Relaxed structures from a DFT study of Si on As's site next to a vacancy of As in GaAs (F-43m)

They can include metastable forms and reference structures, such as a clean host or a free molecule. Learned potentials proposed many of the starting structures, and made any amorphous part.

A periodic cell (As126Ga128Si, charge -2), relaxed in DD-r2SCAN (8.6% exact exchange):
255
Lattice="-11.3151 11.3151 11.3151 11.3151 -11.3151 11.3151 11.3151 11.3151 -11.3151" pbc="T T T"
Ga 8.489 11.318 -8.487
As 12.732 7.078 -7.071
As 9.9 9.898 -7.07
As 7.075 12.741 -7.074
Ga 11.321 5.656 -5.654
Ga 8.488 8.475 -5.656
Ga 11.311 11.312 -5.646
As 12.742 4.255 -4.225
As 9.904 7.063 -4.232
As 7.067 9.897 -4.25
As 12.724 9.901 -4.225
As 9.892 12.735 -4.238
Ga 11.33 2.825 -2.822
Ga 16.959 2.881 -2.771
Ga 8.475 5.63 -2.841
Ga 14.144 5.676 -2.793
Ga 5.644 8.476 -2.847
Ga 11.318 8.48 -2.803
Ga 8.478 11.314 -2.83
Ga 5.657 14.173 -2.844
As 4.257 4.157 -1.496
As 4.229 15.638 -1.494
As 12.746 1.426 -1.393
As 18.365 1.43 -1.383
As 9.901 4.234 -1.417
As 1.427 7.054 -1.426
As 7.05 7.05 -1.439
As 12.744 7.088 -1.369
As 4.242 9.901 -1.428
As 9.881 9.894 -1.408
As 7.06 12.741 -1.425
As 15.572 4.325 -1.328
Ga 5.644 5.6 -0.052
Ga 2.842 14.195 -0.051
Ga 11.323 -0.001 0.007
Ga 16.961 0.006 0.027
Ga 2.831 2.804 -0.032
Ga 8.476 2.812 -0.021
Ga 14.146 2.861 0.025
Ga 0.015 5.651 0.004
Ga 11.307 5.657 0.003
Ga 2.836 8.474 -0.012
Ga 8.448 8.473 -0.02
Ga 0.034 11.324 -0.018
Ga 5.65 11.322 -0.011
Ga 11.304 11.301 0.019
Ga 8.479 14.14 0.004
As 12.733 -1.42 1.425
As 18.385 -1.419 1.423
As 4.24 1.392 1.397
As 9.905 1.422 1.412
As 15.555 1.432 1.437
As 1.431 4.222 1.403
As 7.05 4.212 1.399
As 12.746 4.286 1.436
As 4.248 7.038 1.387
As 9.833 7.04 1.389
As -1.38 7.067 1.423
As 1.435 9.898 1.407
As 7.051 9.898 1.408
As 9.877 12.723 1.42
As -1.351 12.757 1.387
As 4.238 12.757 1.387
As 1.434 15.584 1.397
As 1.41 21.213 1.402
As 12.674 9.88 1.455
Ga 5.659 -2.822 2.824
Ga 2.825 -0.01 2.824
Ga 8.489 0.001 2.826
Ga 14.14 0.005 2.839
Ga 0.008 2.822 2.83
Ga 5.646 2.802 2.823
Ga 11.319 2.853 2.829
Ga 2.839 5.638 2.824
Ga 8.449 5.633 2.822
Ga -2.812 5.68 2.844
Ga 14.16 5.756 2.836
Ga 11.241 8.443 2.789
Ga 0.025 8.489 2.841
Ga 5.647 8.469 2.818
Ga 2.84 11.326 2.818
Ga 8.467 11.308 2.836
Ga -2.757 11.352 2.792
Ga 0.034 14.162 2.82
Ga 5.65 14.155 2.822
Ga 2.839 16.994 2.819
Ga -0.003 19.798 2.822
Ga 16.966 2.861 2.85
As 7.067 -4.237 4.247
As 4.243 -1.415 4.248
As 9.9 -1.416 4.246
As 15.558 -1.419 4.244
As 1.418 1.404 4.249
As 7.07 1.406 4.248
As 12.726 1.427 4.247
As 4.244 4.221 4.249
As 9.888 4.251 4.245
As 15.558 4.294 4.246
As 1.438 7.058 4.247
As 7.05 7.058 4.248
As 12.693 7.122 4.228
As -1.388 9.898 4.246
As 4.243 9.897 4.247
As 9.876 9.899 4.245
As -4.186 12.708 4.223
As 1.435 12.737 4.246
As 7.051 12.736 4.246
As -1.398 15.55 4.243
As 4.242 15.572 4.243
As -4.237 18.369 4.247
As -1.397 4.245 4.25
As -4.195 7.098 4.273
Ga 14.148 2.862 5.641
Ga 11.309 5.693 5.645
Ga 5.644 -5.639 5.668
Ga 2.823 -2.823 5.67
Ga 8.488 -2.83 5.669
Ga 14.139 -2.841 5.652
Ga 5.66 -0.007 5.675
Ga 11.312 0.007 5.661
Ga 16.974 0.005 5.651
Ga -2.835 2.848 5.662
Ga 2.842 2.801 5.677
Ga 8.481 2.829 5.666
Ga 0.041 5.631 5.673
Ga 5.651 5.638 5.674
Ga -2.75 8.442 5.702
Ga 2.843 8.466 5.678
Ga 8.464 8.492 5.652
Ga 0.025 11.304 5.655
Ga 5.647 11.326 5.675
Ga 11.241 11.355 5.701
Ga -2.807 14.11 5.654
Ga 2.836 14.156 5.67
Ga 8.448 14.164 5.671
As -4.195 9.871 7.046
As 12.693 9.916 7.022
As -4.242 15.523 7.05
As 7.05 -7.047 7.094
As 9.904 -4.254 7.081
As 15.553 -4.261 7.06
As 4.238 -4.231 7.09
As 7.078 -1.418 7.09
As 12.732 -1.415 7.067
As 4.247 1.393 7.102
As 9.899 1.418 7.083
As 15.562 1.433 7.055
As 1.436 4.212 7.097
As 7.056 4.223 7.095
As -4.258 4.281 7.058
As 12.731 4.279 7.051
As -1.347 7.039 7.105
As 4.237 7.034 7.11
As 9.873 7.075 7.069
As 1.438 9.897 7.086
As 7.05 9.896 7.086
As -1.38 12.721 7.077
As 4.248 12.758 7.106
As 9.833 12.755 7.104
Ga 14.17 5.801 8.343
Ga -5.674 14.002 8.344
Ga -5.681 8.475 8.395
Ga 11.307 -8.489 8.487
Ga 14.144 -5.693 8.468
Ga 8.475 -5.645 8.514
Ga 5.648 -2.815 8.518
Ga 11.321 -2.832 8.488
Ga 2.829 -0.021 8.533
Ga 8.48 0.007 8.516
Ga 14.155 0.009 8.465
Ga 0.009 2.805 8.513
Ga 5.654 2.807 8.541
Ga 11.325 2.854 8.474
Ga -2.82 5.653 8.492
Ga 8.475 5.655 8.489
Ga 0.041 8.471 8.513
Ga 5.651 8.47 8.506
Ga 11.309 8.499 8.451
Ga -2.812 11.3 8.464
Ga 2.839 11.32 8.506
Ga 8.449 11.322 8.511
Ga 2.851 5.589 8.555
As 9.901 -7.069 9.91
As 7.073 -4.221 9.936
As 4.254 -1.419 9.946
As 9.917 -1.414 9.909
As 1.411 1.399 9.937
As 12.749 1.432 9.875
As -1.413 4.234 9.91
As 9.898 4.245 9.899
As 1.436 7.047 9.932
As 7.056 7.049 9.921
As -4.258 7.086 9.863
As 12.731 7.093 9.865
As -7.072 9.898 9.85
As -1.397 9.894 9.899
As 4.244 9.895 9.923
As 9.888 9.899 9.893
As -4.244 12.704 9.868
As 7.053 1.38 9.951
As 4.211 4.139 10.005
Ga 8.476 -8.465 11.332
Ga 8.508 -2.825 11.349
Ga 8.48 2.825 11.319
Ga 0.009 5.631 11.339
Ga 5.654 5.603 11.337
Ga -5.658 5.673 11.286
Ga 11.325 5.67 11.29
Ga -8.482 8.503 11.282
Ga -2.835 8.482 11.296
Ga 2.842 8.467 11.343
Ga 8.481 8.478 11.315
Ga -5.664 11.294 11.283
Ga 2.844 -2.811 11.403
Ga 5.604 0.019 11.443
Ga 5.641 -5.515 11.457
Ga 2.864 2.623 11.521
As 9.905 -9.898 12.722
As 1.411 4.207 12.745
As -4.255 4.254 12.718
As -7.068 7.089 12.711
As -1.423 7.067 12.724
As 9.899 7.061 12.726
As -4.24 9.903 12.719
As 7.071 -7.039 12.755
As 7.129 -1.395 12.751
As 7.053 4.193 12.764
As 4.247 7.042 12.751
As 4.328 -4.008 12.959
Si 4.182 1.175 12.968
Ga 5.604 2.701 14.125
Ga 8.48 5.628 14.137
Ga -2.837 5.659 14.145
Ga -0.004 8.475 14.147
Ga -0.011 2.809 14.158
Ga 2.829 5.611 14.165
Ga 5.66 8.469 14.151
Ga 2.81 -0.31 14.454
Ga 5.782 -2.387 14.576
As 1.359 1.374 15.579
As -1.434 4.237 15.565
As 4.254 4.198 15.563
As 1.409 7.054 15.558
Ga 2.742 -2.296 16.44
Ga 5.782 -0.433 16.531
Ga 5.634 -5.566 16.985
Ga 2.844 2.741 16.955
Ga 0.003 5.632 16.979
Ga 5.648 5.626 16.959
As 4.147 -4.005 18.149
As 4.328 1.185 18.152
As 1.429 4.198 18.371
Ga 2.845 -0.007 19.703
As 1.431 1.393 21.173
Ga 0.004 0 22.606

A periodic cell (As126Ga128Si, charge +2), relaxed in r2SCAN:
255
Lattice="-11.3357 11.3357 11.3357 11.3357 -11.3357 11.3357 11.3357 11.3357 -11.3357" pbc="T T T"
Ga 11.339 8.501 -8.503
Ga 8.511 11.344 -8.497
As 7.098 7.091 -7.084
As 9.922 9.919 -7.087
As 7.088 12.756 -7.084
Ga 11.343 5.667 -5.666
Ga 8.513 8.509 -5.661
Ga 14.174 8.493 -5.678
Ga 5.678 11.351 -5.656
Ga 5.705 5.688 -5.64
As 12.754 4.25 -4.251
As 9.922 7.082 -4.252
As 12.748 9.905 -4.264
As 7.077 15.579 -4.262
As 4.249 18.417 -4.251
As 7.096 4.244 -4.244
As 18.41 4.257 -4.241
As 4.257 7.089 -4.243
As 7.09 9.923 -4.248
As 4.251 12.758 -4.247
Ga 5.665 2.839 -2.829
Ga 11.334 2.838 -2.838
Ga 16.997 2.826 -2.827
Ga 2.847 5.68 -2.81
Ga 8.509 5.673 -2.829
Ga 14.173 5.662 -2.838
Ga 5.678 8.511 -2.824
Ga 11.341 8.492 -2.837
Ga 2.839 11.345 -2.825
Ga 8.509 11.338 -2.835
Ga 5.663 14.175 -2.832
As 1.42 1.415 -1.41
As 7.081 1.422 -1.417
As 12.753 1.424 -1.422
As 18.42 1.416 -1.416
As 4.255 4.251 -1.409
As 9.919 4.25 -1.417
As 15.586 4.25 -1.417
As 1.419 7.087 -1.409
As 7.084 7.081 -1.416
As 12.754 7.076 -1.421
As 4.251 9.92 -1.415
As 9.913 9.906 -1.421
As 7.084 12.75 -1.42
As 4.243 15.587 -1.421
As 1.415 18.418 -1.416
Ga 0.001 -0.002 0.004
Ga 5.658 0.01 -0.006
Ga 11.323 0.027 -0.01
Ga 17.001 0.003 0.001
Ga 2.835 2.835 0.006
Ga 8.497 2.842 -0.001
Ga 14.169 2.837 0.001
Ga 19.835 2.83 0.005
Ga 0.004 5.665 0.006
Ga 5.67 5.669 0.007
Ga 11.337 5.664 -0.001
Ga 2.837 8.504 0.008
Ga 8.502 8.49 0.002
Ga 14.185 8.48 -0.016
Ga 0.003 11.332 -0.001
Ga 5.663 11.337 0.003
Ga 11.355 11.276 -0.003
Ga 2.828 14.171 -0.001
Ga 8.454 14.186 0.008
Ga 5.643 17.016 -0.013
Ga 2.826 19.84 -0.004
As 1.417 -1.417 1.417
As 7.073 -1.404 1.424
As 12.754 -1.375 1.415
As 18.436 -1.403 1.409
As -1.413 1.419 1.416
As 4.25 1.418 1.42
As 9.914 1.427 1.418
As 15.591 1.424 1.416
As 1.42 4.25 1.419
As 7.083 4.25 1.42
As 12.752 4.25 1.417
As -1.414 7.082 1.417
As 4.25 7.082 1.419
As 9.914 7.074 1.417
As 15.591 7.076 1.415
As 1.417 9.918 1.416
As 7.073 9.904 1.409
As 12.753 9.877 1.416
As -1.412 12.75 1.414
As 9.891 12.716 1.373
As 4.243 12.751 1.413
As 1.414 15.586 1.414
As 7.047 15.586 1.415
As -1.411 18.423 1.416
As 4.242 18.423 1.415
Ga 11.348 -2.774 2.821
Ga 2.834 -0.004 2.83
Ga 8.5 0.013 2.833
Ga 14.18 0.027 2.846
Ga 0.003 2.833 2.832
Ga 5.668 2.834 2.836
Ga 11.333 2.841 2.836
Ga 17.007 2.838 2.835
Ga 2.836 5.664 2.838
Ga 8.497 5.662 2.84
Ga 14.17 5.664 2.832
Ga 0.001 8.501 2.83
Ga 5.661 8.491 2.844
Ga 11.327 8.475 2.842
Ga -2.826 11.334 2.828
Ga 2.83 11.334 2.833
Ga 0.001 14.168 2.83
Ga 5.643 14.158 2.843
Ga -2.812 17.006 2.841
Ga 2.828 17.001 2.83
Ga 17.039 -2.791 2.854
Ga 8.466 11.296 2.853
As 4.251 -1.42 4.247
As 1.42 1.414 4.245
As -1.421 4.251 4.24
As 1.418 7.088 4.245
As -1.415 9.919 4.247
As 4.248 9.921 4.246
As -4.247 12.751 4.247
As 1.417 12.754 4.247
As 1.417 18.418 4.248
As 7.081 -4.248 4.252
As 12.719 -4.22 4.276
As 9.915 -1.41 4.254
As 15.593 -1.399 4.259
As 7.084 1.418 4.253
As 12.751 1.427 4.255
As 9.915 4.249 4.255
As 4.254 4.25 4.253
As 15.586 4.25 4.25
As 7.081 7.078 4.255
As 12.752 7.074 4.255
As 9.915 9.904 4.254
As 7.074 12.747 4.253
As -1.407 15.587 4.254
As 4.243 15.586 4.252
Ga -0.007 5.67 5.645
Ga 11.352 -5.678 5.72
Ga 8.502 -2.833 5.667
Ga 14.192 -2.793 5.704
Ga 0.006 -0.001 5.659
Ga 5.669 -0.006 5.662
Ga 11.336 0.013 5.67
Ga -2.827 2.836 5.661
Ga 2.843 2.821 5.66
Ga 8.496 2.836 5.674
Ga 14.17 2.842 5.673
Ga 5.666 5.664 5.679
Ga 11.33 5.662 5.672
Ga -2.841 8.509 5.656
Ga 2.837 8.501 5.659
Ga 8.491 8.488 5.678
Ga 14.167 8.49 5.667
Ga -0.005 11.344 5.659
Ga 5.658 11.323 5.677
Ga 11.316 11.296 5.703
Ga 8.466 14.147 5.703
Ga -2.827 14.172 5.661
Ga 2.829 14.166 5.67
Ga 5.66 16.999 5.665
As 12.755 -7.085 7.122
As 4.252 -4.254 7.082
As 9.917 -4.248 7.088
As 7.088 -1.419 7.081
As 12.745 -1.404 7.096
As -1.414 1.415 7.081
As 4.265 1.414 7.08
As 9.916 1.418 7.085
As 7.075 4.239 7.094
As 1.42 4.263 7.051
As 12.749 4.25 7.086
As -1.418 7.091 7.071
As 4.238 7.089 7.079
As 9.914 7.078 7.088
As -4.255 9.923 7.079
As 1.424 9.933 7.069
As 7.079 9.912 7.09
As 12.76 9.904 7.096
As 9.916 12.747 7.095
As -7.082 12.75 7.085
As -1.418 12.756 7.081
As 4.249 12.752 7.085
Ga 11.326 -8.513 8.526
Ga 8.504 -5.672 8.509
Ga 5.676 -2.842 8.493
Ga 11.341 -2.835 8.511
Ga 2.853 -0.028 8.462
Ga 8.507 -0.006 8.5
Ga 0.039 2.832 8.451
Ga 11.333 2.834 8.502
Ga 5.629 2.856 8.54
Ga 2.869 5.611 8.486
Ga -2.863 5.688 8.464
Ga 8.49 5.664 8.503
Ga 14.162 5.669 8.499
Ga -5.678 8.511 8.491
Ga -0.021 8.545 8.466
Ga 5.667 8.483 8.502
Ga 11.326 8.491 8.508
Ga -8.505 11.337 8.507
Ga 2.832 11.339 8.504
Ga 8.492 11.323 8.511
Ga -2.846 11.351 8.491
As 9.917 -7.085 9.926
As 7.087 -4.253 9.917
As 4.257 -1.425 9.912
As 9.922 -1.42 9.918
As 1.396 1.38 9.906
As 7.09 1.414 9.904
As 12.75 1.418 9.919
As -1.434 4.211 9.886
Si 4.267 4.319 9.902
As 9.916 4.25 9.915
As -4.259 7.089 9.913
As 1.46 7.125 9.864
As 7.091 7.089 9.931
As -7.087 9.92 9.918
As -1.425 9.937 9.912
As 4.255 9.919 9.914
As 9.923 9.921 9.921
Ga 3.148 2.606 11.021
Ga -0.29 5.984 11.017
Ga 5.672 -5.674 11.332
Ga 8.511 -2.843 11.33
Ga 5.707 -0.028 11.316
Ga 8.51 2.821 11.326
Ga 5.684 5.611 11.3
Ga 11.332 5.664 11.333
Ga -2.87 8.542 11.313
Ga 2.821 8.548 11.349
Ga 8.51 8.501 11.332
As 7.118 4.263 12.749
As 4.305 7.125 12.709
As 7.085 -7.086 12.751
As 7.097 -1.431 12.757
As 4.263 1.38 12.774
As -1.443 7.115 12.786
Ga 2.837 -0.06 14.15
Ga 5.718 2.832 14.13
Ga 8.5 -5.669 14.162
Ga 5.671 -2.843 14.164
Ga -2.886 5.658 14.153
Ga -5.677 8.5 14.164
Ga -0.299 2.522 14.469
Ga 3.152 5.984 14.459
As 7.085 -4.253 15.583
As 4.255 -1.429 15.592
As 1.461 1.38 15.614
As 4.284 4.211 15.603
As -1.443 4.287 15.612
Ga 5.663 -5.663 16.996
Ga 5.668 0.002 16.996
Ga 2.825 2.85 17.051

A periodic cell (As126Ga128Si), relaxed in r2SCAN:
255
Lattice="-11.3357 11.3357 11.3357 11.3357 -11.3357 11.3357 11.3357 11.3357 -11.3357" pbc="T T T"
Ga 11.34 8.506 -8.504
Ga 8.506 11.342 -8.499
As 7.102 7.088 -7.086
As 12.752 7.085 -7.086
As 9.922 9.923 -7.085
As 7.087 12.758 -7.083
Ga 5.692 5.683 -5.657
Ga 11.343 5.667 -5.661
Ga 16.99 5.665 -5.663
Ga 8.511 8.508 -5.663
Ga 5.672 11.346 -5.662
As 7.085 9.919 -4.252
As 12.748 9.914 -4.255
As 12.755 4.247 -4.246
As 4.253 7.083 -4.248
As 9.922 7.085 -4.248
As 15.58 7.084 -4.246
Ga 11.336 2.831 -2.831
Ga 2.833 5.663 -2.833
Ga 8.504 5.671 -2.83
Ga 14.167 5.668 -2.828
Ga 5.672 8.505 -2.83
Ga 11.335 8.504 -2.828
Ga 2.835 11.339 -2.831
Ga 8.497 11.338 -2.833
Ga 5.657 14.175 -2.838
As 9.918 4.249 -1.415
As 15.593 4.249 -1.423
As 4.252 4.25 -1.417
As 1.417 7.078 -1.417
As 7.083 7.084 -1.414
As 12.751 7.086 -1.411
As 4.244 9.913 -1.416
As 9.91 9.918 -1.417
As 7.056 12.741 -1.429
As 4.244 15.591 -1.418
Ga 0.003 0.006 -0.005
Ga 11.332 0 0.002
Ga 2.836 2.831 0.001
Ga 8.494 2.835 -0.001
Ga 14.171 2.833 -0.004
Ga 19.833 2.83 -0.003
Ga -0.001 5.661 0.001
Ga 5.666 5.668 0.004
Ga 11.333 5.67 0.005
Ga 2.832 8.495 0.003
Ga 8.498 8.504 0.004
Ga 0.004 11.328 0.001
Ga 5.657 11.331 0.002
Ga 11.313 11.329 0.015
Ga 8.479 14.144 -0.026
Ga 2.831 14.17 -0.002
Ga 5.666 16.997 0.006
As 1.418 -1.412 1.413
As 12.752 -1.417 1.416
As 18.431 -1.41 1.409
As -1.415 1.421 1.415
As 4.256 1.414 1.418
As 9.913 1.418 1.415
As 15.588 1.417 1.414
As 1.422 4.251 1.42
As 7.082 4.251 1.42
As 12.755 4.251 1.417
As -1.415 7.081 1.419
As 4.257 7.09 1.422
As 9.914 7.085 1.42
As 1.418 9.914 1.42
As 7.097 9.938 1.419
As -1.409 12.747 1.419
As 4.245 12.754 1.418
As 1.413 15.587 1.415
As -1.409 18.428 1.412
As 4.244 18.421 1.411
Ga 5.653 -2.829 2.829
Ga 2.829 0.006 2.835
Ga 8.495 0 2.832
Ga 14.166 0.005 2.829
Ga -0.001 2.838 2.837
Ga 5.664 2.837 2.84
Ga 11.33 2.837 2.831
Ga 17.003 2.835 2.834
Ga 2.839 5.67 2.842
Ga 8.495 5.671 2.84
Ga 14.172 5.67 2.837
Ga 0.004 8.495 2.839
Ga 5.677 8.513 2.839
Ga 11.336 8.504 2.831
Ga -2.824 11.331 2.839
Ga 2.834 11.334 2.838
Ga 8.527 11.374 2.827
Ga 0.006 14.159 2.841
Ga 5.667 14.178 2.825
Ga -2.81 17.003 2.837
Ga 2.831 17.002 2.832
Ga 17.026 -2.81 2.851
As 4.244 -1.413 4.248
As 12.749 1.419 4.246
As 9.925 9.938 4.236
As -4.25 12.751 4.249
As 7.084 12.76 4.242
As 7.053 -4.238 4.262
As 12.715 -4.225 4.273
As 9.912 -1.418 4.251
As 15.59 -1.404 4.253
As 1.416 1.424 4.254
As 7.083 1.417 4.252
As -1.422 4.255 4.25
As 4.251 4.253 4.261
As 9.915 4.252 4.252
As 15.592 4.253 4.256
As -4.252 7.089 4.257
As 1.418 7.084 4.258
As 7.08 7.089 4.26
As 12.753 7.088 4.25
As -1.413 9.909 4.261
As 4.248 9.921 4.254
As 1.413 12.732 4.27
As -1.404 15.583 4.259
As 4.244 15.583 4.25
Ga 2.834 -2.836 5.665
Ga 8.49 -2.834 5.667
Ga 14.186 -2.811 5.686
Ga 0 0.007 5.669
Ga 5.663 0 5.666
Ga 11.331 0.003 5.662
Ga -2.832 2.838 5.674
Ga 2.831 2.837 5.682
Ga 8.494 2.839 5.673
Ga 14.164 2.838 5.664
Ga -5.659 5.669 5.68
Ga 0.001 5.659 5.673
Ga 5.659 5.673 5.693
Ga 11.333 5.672 5.665
Ga -2.828 8.495 5.683
Ga 2.837 8.5 5.68
Ga 8.505 8.515 5.662
Ga 0.005 11.301 5.703
Ga 5.671 11.337 5.665
Ga -2.825 14.162 5.666
Ga 2.833 14.162 5.671
As 9.914 -4.251 7.08
As 7.084 -1.414 7.085
As 12.745 -1.412 7.088
As -1.418 1.419 7.091
As 4.263 1.419 7.084
As 9.918 1.417 7.082
As 15.579 1.421 7.082
As 7.075 4.241 7.098
As -4.237 4.253 7.105
As 1.417 4.262 7.092
As 12.75 4.254 7.082
As -1.409 7.073 7.104
As 4.223 7.081 7.104
As 9.917 7.093 7.078
As -4.253 9.919 7.085
As 1.408 9.864 7.139
As 7.082 9.919 7.084
As -1.415 12.744 7.092
As 4.249 12.744 7.087
As -4.245 15.579 7.086
Ga 8.499 -5.672 8.497
Ga 5.67 -2.836 8.499
Ga 11.336 -2.843 8.502
Ga 2.847 -0.011 8.479
Ga 8.507 -0.004 8.502
Ga 0 2.847 8.501
Ga 11.334 2.836 8.498
Ga -2.806 5.663 8.537
Ga 8.493 5.674 8.498
Ga 14.166 5.674 8.499
Ga -5.666 8.5 8.504
Ga 5.664 8.488 8.5
Ga 11.336 8.535 8.465
Ga -2.833 11.326 8.507
Ga 2.832 11.319 8.506
Ga 8.506 11.34 8.485
Ga -5.679 14.167 8.493
Ga 5.676 14.167 8.489
Ga 5.624 2.859 8.552
Ga 2.838 5.639 8.559
Ga 0.006 8.414 8.598
As 12.756 -9.915 9.913
As 9.916 -7.088 9.916
As 7.086 -4.254 9.916
As 4.255 -1.419 9.918
As 9.924 -1.423 9.917
As 1.392 1.386 9.912
As 7.095 1.416 9.906
As 12.749 1.417 9.917
Si 4.264 4.309 9.908
As 9.919 4.255 9.912
As -4.251 7.078 9.925
As 7.089 7.091 9.93
As 12.746 7.105 9.897
As -7.088 9.922 9.91
As -1.416 9.906 9.931
As 4.238 9.895 9.925
As 9.926 9.933 9.907
As 1.418 12.748 9.919
As 7.083 12.747 9.911
As -4.256 12.75 9.913
As -1.391 4.231 9.97
As 1.368 6.927 10.064
Ga 3.073 2.67 11.083
Ga 5.667 -5.669 11.334
Ga 2.835 -2.831 11.338
Ga 8.508 -2.841 11.333
Ga 5.697 -0.011 11.321
Ga 8.512 2.825 11.33
Ga 5.672 5.612 11.302
Ga 11.337 5.675 11.323
Ga -8.506 8.505 11.328
Ga -2.815 8.472 11.339
Ga 2.791 8.472 11.323
Ga 8.512 8.506 11.322
Ga -5.664 11.327 11.334
Ga 5.658 11.326 11.329
Ga 0.073 5.348 11.657
As -1.391 1.474 12.738
As 7.12 4.264 12.75
As 4.295 7.108 12.719
As 7.083 -7.085 12.751
As 4.252 -4.25 12.753
As 1.415 -1.415 12.752
As 7.094 -1.424 12.758
As 4.257 1.394 12.768
As -4.245 4.251 12.751
As -1.401 7.033 12.765
As -4.242 9.902 12.751
Ga 0.084 3.2 13.8
Ga 5.707 2.836 14.131
Ga -0.026 8.512 14.144
Ga 8.496 -5.667 14.17
Ga 5.662 -2.828 14.173
Ga 2.8 0.022 14.182
Ga -2.862 5.695 14.196
Ga 3.054 5.903 14.38
As 1.363 1.584 15.412
As -1.394 4.262 15.524
As 4.237 -1.402 15.581
As 4.275 4.22 15.59
Ga 0.01 0.094 16.907
Ga 2.831 -2.823 17.001
Ga 5.663 0 17
Ga -2.81 2.84 16.964
Ga 2.791 2.819 16.972
Ga -0.027 5.643 17.005
As 4.249 -4.245 18.419
As 1.407 -1.362 18.363
As -1.41 1.431 18.398
As 4.237 1.426 18.397
As -4.238 4.249 18.399
As 1.417 4.252 18.414
Ga 2.83 0.004 19.822
Ga -0.001 2.835 19.833
